DFT results

NbTaLiNaO<sub>6</sub> (R3) | PBE | C<sub>44</sub>: 19.02 GPa | largest normal-mode wavenumber at the simulation cell's Brillouin-zone center: 766.6 cm^-1 | mixing enthalpy with respect to R3 Li<sub>2</sub>TaNbO<sub>6</sub> and R3 Na<sub>2</sub>TaNbO<sub>6</sub>: 7.847 meV atom⁻¹ | Voigt-Reuss-Hill Poisson ratio ν<sub>VRH</sub>: 0.258 | v<sub>L</sub> (polycrystal): 4.392 km s⁻¹ | speed of sound (shear waves, polycrystal): 2.507 km s⁻¹
Ru<sub>2</sub>Si(001) surface (Pnma), d<sub>slab</sub> = 3.7 Å | PBEsol | specific surface energy: 2.77 J/m²
half-Heusler LuNiSb (F-43m), neutral O interstitial, 24-atom cell | r2SCAN | theoretical largest energy gap near the Fermi level: 0.265 eV | theoretical energy gap between occupied and unoccupied states: 0.265 eV
cristobalite-type AlPO<sub>4</sub>(100) surface (I-4), d<sub>slab</sub> = 5.1 Å | PBE0@PBE | theoretical E<sub>gap</sub>: 8.26 eV; vs measured: bulk AlPO4 (phase not stated): optical gap 8.1 eV
Al5P3N2 (R3m), (11-20) surface, 5.4 Å film | HSE06 | electron affinity (EA): 4.38 eV
InMg<sub>5</sub> (P-62m), In<sub>Mg</sub><sup>×</sup> defect (next to 2 In and 10 Mg), Mg-rich environment, 36 atoms per supercell | PBEsol | defect formation enthalpy ΔH<sub>f</sub>: 0.20 eV
TaWMo (Fmm2), (110) surface, 6.6 Å film | PBE | avg. NN distance r<sub>NN</sub>: 2.644 Å | slab thickness between the outermost nuclei: 5.075 Å | shortest nearest-neighbor distance: 2.603 Å
high-temperature tetragonal NbPO<sub>5</sub> | PBEsol (remark: doubtful: it includes the strain energy of another functional's geometry) | E<sub>form</sub>: -2.55 eV atom⁻¹
ZnSiN<sub>2</sub>(11-20) surface (R3m), d<sub>slab</sub> = 4.6 Å | PBE | electron affinity (EA): 4.53 eV
Hf3Zr2N5 (C2/m), neutral Hf-on-Zr antisite, 30-atom cell, from the pure elements | PET-OMAD-S (machine-learned potential) | defect formation enthalpy ΔH<sub>f</sub>: 0.10 eV
CuPt-ordered GaAlAs2 (R3m), (11-20) surface, 10.1 Å film | HSE06 | electron affinity (EA): 4.19 eV
ordered Ge<sub>1.5</sub>Si<sub>1.5</sub>N<sub>4</sub> (Pm), S<sub>N</sub> defect (site 7 of 8), 1-in-16 replacement | MACE-MPA-0+D3(BJ) (machine-learned potential) | ΔE<sub>sub</sub>: 2.32 eV
NbSSe (P-6m2), Bi<sub>Nb</sub> defect (next to 6 S), 1-in-8 replacement | PBE+D3(BJ) | ΔE<sub>sub</sub>: 4.03 eV
In3PAs2 (C2) | PBEsol (remark: doubtful: it includes the strain energy of another functional's geometry) | E<sub>form</sub>: -0.19 eV atom⁻¹
Nb<sub>3</sub>TaAl<sub>4</sub>O<sub>16</sub> (Immm) | HSEsol | theoretical largest energy gap near the Fermi level: 2.922 eV | theoretical energy gap between occupied and unoccupied states: 2.922 eV
Ta2WMo2 (C2/m) | PET-OMAD-S (machine-learned potential) | lowest zone-center optical phonon frequency (negative if imaginary): 113.5 cm^-1